Computed values

When Sr2Au2Ge3 (No. 63) is calculated with mBEEF, the DOS within ~0.4 eV of EF is 0.323 states/eV per atom. When a neutral In antisite on the Ga site in InGaAl2P4 (No. 25) (64-atom cell) is calculated with r2SCAN meta-GGA, the mean radial displacement of the defect's first coordination shell (positive outward) is 0.142 angstrom and the maximum change in position of a host atom is 0.146 angstrom. We ran mBEEF on Zn3Al(1 1 0) surface (No. 123) (7.8 Å film) (remark: doubtful) and found that its work function φ is 4.65 eV. When a substitutional Fe impurity at the Rh site in Hf2RhAl3 (No. 166) (1 in 4) is calculated with PET-OMat-S (machine-learned potential), the substitutional energy is 1.44 eV. We ran DFT-LDA on HfSSe (No. 15) (remark: doubtful) and found that its effective mass of electrons is 0.48 m_e. We ran PET-OMat-S+D3(BJ) (machine-learned potential) on a 2D sheet of indium(III) bromide (InBr3) (No. 12) (2 layers) and found that its cleavage energy Ecl is 0.19 J/m². When Ti2FeRuAl4 (No. 115) is calculated with vdW-DF2, the ΔE_mix vs. F-43m TiRuAl2 and F-43m TiFeAl2 is 2.556 meV/atom. When a 2D sheet of Ga2SeS (No. 10) (2 layers) is calculated with HSE06+D3(BJ), the ionization potential (IP) is 6.14 eV. We ran rVV10+SOC on a sheet of Li2UBr6 (P-31c) (1 layer) (remark: not the ground state) and found that its ionization potential (IP) is 5.52 eV. We ran r2SCAN meta-GGA on BaAl2Ge2 (No. 139) (remark: doubtful: it relaxed to a cell whose proportions differ from the given one's by over 8%) and found that its calculated band gap is 0.00 eV. When a neutral C vacancy (4-fold site) in ZrSiC2 (P3m1) (36-atom cell) is calculated with DD-r²SCANH (remark: doubtful: the moment doesn't fit the electron count, so bands are partly filled on this k-mesh), the calculated width of the largest electronic gap close to EF is 0.435 eV, the calculated gap between the highest occupied and lowest unoccupied levels is 0.000 eV, the net spin magnetic moment per cell is 0.999 Bohr magnetons and the highest spin moment of any atom is 0.103 Bohr magnetons. We ran DFT (PBEsol) on Ni5Ge(1 0 0) surface (No. 12) (7.4 Å film) and found that its surface formation energy is 2.55 J/m². When MgCd3Te4(0 1 0) surface (No. 8) (6.9 Å film) is calculated with r²SCAN+D3(BJ)-ATM (remark: doubtful: it includes the strain energy of another functional's geometry), the surface formation energy is 0.36 J/m². When a neutral Se antisite on the S site (site 2 of 5) in a sheet of Hf2TiS5Se (27-atom cell) is calculated with HSE06 hybrid DFT, the calculated width of the largest electronic gap close to EF is 1.308 eV and the calculated gap between the highest occupied and lowest unoccupied levels is 1.308 eV. When C substituting for P (site 2 of 2) in Al3P2As (P21) (1 in 16) is calculated with HSE06 hybrid DFT (remark: doubtful: it includes the strain energy of another functional's geometry), the substitutional energy is 3.08 eV. When Ti2TaW2Mo4 (No. 12) is calculated with WC, the DOS within ~0.2 eV of EF is 0.738 states/eV per atom.